First-principles data

TaWCo4 (Cmmm, #65), lattice parameters set to TaWMo4 values
functional: r2SCAN meta-GGA
remark: doubtful; without LO-TO splitting
highest zone-center phonon: 173 cm⁻¹

Ba2PI (R-3m)
functional: DFT (PBEsol)
remark: without LO-TO splitting
highest zone-center phonon: 207 cm⁻¹

Sc2Sn (P6_3/mmc, #194)
functional: r2SCAN meta-GGA
remark: without LO-TO splitting
highest zone-center phonon: 242 cm⁻¹

CdAlSiN3 (P2_1, #4)
functional: DFT (PBEsol)
remark: without LO-TO splitting
highest zone-center phonon: 892 cm⁻¹

CdPbF6 (R-3, #148), lattice parameters set to CdRhF6 values
functional: SevenNet-l3i5 (machine-learned potential)
remark: without LO-TO splitting
highest zone-center phonon: 519 cm⁻¹

CdZn6S7 (R3m, #160), +5.4% [11-20]/[0001] shear strain
functional: r2SCAN meta-GGA
remark: without LO-TO splitting
highest zone-center phonon: 347 cm⁻¹

Cr2FeAl (Pmmm), +2.4% biaxial strain in the (001) plane
functional: PET-OMat-S (machine-learned potential)
remark: without LO-TO splitting
highest zone-center phonon: 411 cm⁻¹

ordered In0.4Sc0.6N (R3m, #160), lattice parameters set to Ga2Sc3N5 values
functional: r2SCAN meta-GGA
remark: without LO-TO splitting
highest zone-center phonon: 779 cm⁻¹

ordered In0.5Al0.5P0.25As0.75 (P-4m2, #115), +2% (110) biaxial strain, out-of-plane dimension fixed
functional: PBEsol+D4
remark: without LO-TO splitting
highest zone-center phonon: 360 cm⁻¹

Mg2Cd5STe6 (R3m, #160), -1.2% equibiaxial strain in (0001)
functional: PET-MAD-S 1.6 (machine-learned potential)
remark: without LO-TO splitting
highest zone-center phonon: 360 cm⁻¹

InGaS3 (Cmc21), -3% uniaxial strain along [100], other dimensions held
functional: rVV10
remark: without LO-TO splitting
highest zone-center phonon: 367 cm⁻¹

TaNi5 (Cmmm), on the lattice of VNi5
functional: r2SCAN meta-GGA
remark: without LO-TO splitting
highest zone-center phonon: 318 cm⁻¹